M-phase (P21/c) HfO2 (-111) film with 5 layers of metal ions and vacuum on both sides, surface loading of 3 NH3 for every 44 Å² of each face by r2SCAN+rVV10 (remark: not checked against measurements) -> average bond distance in metal layer 1 counting inward from the surface (mean of top and bottom) 2.139 Å, average bond distance in metal layer 2 counting inward from the surface (mean of top and bottom) 2.124 Å, average bond distance in metal layer 3 counting inward from the surface (mean of top and bottom) 2.124 Å
unsupported (210) nanosheet comprising 5 cationic layers of antipolar Pbca-ZrO2, orientation given in the axes of a 10.1 × 5.3 × 5.1 Å cell, both faces clean by r2SCAN+rVV10 (remark: not checked against measurements) -> avg. bond length (cation layer no. 1 from the higher-vacuum-level surface) 2.051 Å, avg. bond length (cation layer no. 2 from the higher-vacuum-level surface) 2.152 Å, avg. bond length (cation layer no. 3 from the higher-vacuum-level surface) 2.147 Å, avg. bond length (cation layer no. 4 from the higher-vacuum-level surface) 2.145 Å, avg. bond length (cation layer no. 5 from the higher-vacuum-level surface) 2.077 Å
a free-standing (001) film of 5 cation layers cut from monoclinic (P21/c) Hf0.5Zr0.5O2, Hf and Zr in alternate planes, bare by r2SCAN+rVV10 (remark: not checked against measurements) -> avg. bond length (cation layer no. 1 from the higher-vacuum-level surface) 2.059 Å, avg. bond length (cation layer no. 2 from the higher-vacuum-level surface) 2.121 Å, avg. bond length (cation layer no. 3 from the higher-vacuum-level surface) 2.126 Å, avg. bond length (cation layer no. 4 from the higher-vacuum-level surface) 2.119 Å, avg. bond length (cation layer no. 5 from the higher-vacuum-level surface) 2.060 Å